{"compound": "monoclinic HfO2", "space_group": "P21/c", "system": "C on O's site next to interstitial H, on the O site with 4 Hf neighbours at a mean 2.20 Å, net spin 1 μB at charge 0 and 0 μB at charge -1, in a metastable form at charge 0", "method": "DD-r2SCAN", "remark": "one charge is never the lowest (negative U); such values missed their lab check", "vertical emission energy for radiative electron capture at charge state 0 [eV]": 2.34, "E_abs for electron photoemission to the conduction band from q = -1 (vertical) [eV]": 4.52}